DFT results

When TaInS2 [P-6m2] (+2.4% uniaxial strain along [0001], other dimensions held) is calculated with r2SCAN (remark: doubtful), the strain-induced change in total energy is 4.830 meV/atom. When CdPb₂SnTe₄ [P4mm, #99] (-2.4% (110) biaxial strain) is calculated with PET-OMAD-S (machine-learned potential), the strain-induced change in total energy is 14.85 meV/atom and the average in-plane normal stress (+ tensile, − compressive) is -3.397 GPa. We ran PET-OMat-S (machine-learned potential) on As₄GeHg₂Si [I4̄, #82] (uniaxial strain ∥ [001]: +2%) and found that its strain-induced change in total energy is 1.472 meV/atom and its tension-positive uniaxial stress is 0.918 GPa. When 8H-CSi (uniaxial strain ∥ [0001]: +1.5%) is calculated with PBEsol, the strain-induced change in total energy is 3.790 meV/atom and the tension-positive uniaxial stress is 7.816 GPa. When Cs₄CuO₂RbTe [P4/mmm, #123] (under +3.38% shear between [110] and [001]) is calculated with SevenNet-0 (machine-learned potential), the strain-induced change in total energy is 0.459 meV/atom and the stress in shear is 0.142 GPa. When rock-salt PbSe [Fm3̄m, #225] (+2.4% (110) biaxial strain) is calculated with r2SCAN, the strain-induced change in total energy is 9.724 meV/atom and the average in-plane normal stress (+ tensile, − compressive) is 2.128 GPa. We ran HSE06 on N₄Ti₄Zr [I4/m, #87] (-3% (001) biaxial strain) and found that its strain-induced change in total energy is 33.59 meV/atom and its average in-plane normal stress (+ tensile, − compressive) is -16.66 GPa. When Pb₂SeSn₂Te₃ [R3m, #160] (-1% (0001) biaxial strain) is calculated with MACE-MPA-0 (machine-learned potential), the strain-induced change in total energy is 1.060 meV/atom and the average in-plane normal stress (+ tensile, − compressive) is -0.518 GPa. When Cd₂K₂OSe₂ [C2/m, #12] (+3% biaxial (010) strain at constant perpendicular cell length) is calculated with PBEsol, the strain-induced change in total energy is 7.845 meV/atom and the average in-plane normal stress (+ tensile, − compressive) is 1.581 GPa. When ScAuGe [F-43m] (+1.6% uniaxial strain along [111]) is calculated with PET-OMAD-S (machine-learned potential), the strain-induced change in total energy is 2.187 meV/atom and the tension-positive uniaxial stress is 2.214 GPa. We ran rVV10 on AsOF [Pna21] (+1% uniaxial strain along [001]) (remark: doubtful: it relaxed to a cell whose proportions differ from the given one's by over 8%) and found that its strain-induced change in total energy is 0.065 meV/atom and its tension-positive uniaxial stress is 0.128 GPa. We ran PBEsol on BN [F4̄3m, #216] (+2% axial strain along [001] at fixed cross-section) and found that its strain-induced change in total energy is 5.519 meV/atom and its tension-positive uniaxial stress is 15.51 GPa. When As₂Ge₂Te₅ [P3̄m1, #164] (-1.6% (101̄0) biaxial strain) is calculated with r²SCAN+rVV10, the strain-induced change in total energy is 3.681 meV/atom and the average in-plane normal stress (+ tensile, − compressive) is -1.391 GPa. When Li2TiN2 [P-3m1] (-1.2% uniaxial strain along [1-100]) is calculated with LDA+U, the strain-induced change in total energy is 1.453 meV/atom and the tension-positive uniaxial stress is -4.621 GPa. When Sn2Ge2SSe3 [R3m] (+1.5% uniaxial strain along [11-20]) is calculated with MACE-MPA-0 (machine-learned potential) (remark: doubtful: it relaxed to a cell whose proportions differ from the given one's by over 8%), the strain-induced change in total energy is -2.325 meV/atom and the tension-positive uniaxial stress is 0.603 GPa. We ran r²SCAN+D3(BJ)-ATM+SOC on Hf₃Nb₅Ru₄ [I4/mmm, #139] (uniaxial strain ∥ [001]: +2%) (remark: doubtful) and found that its strain-induced change in total energy is 2.249 meV/atom.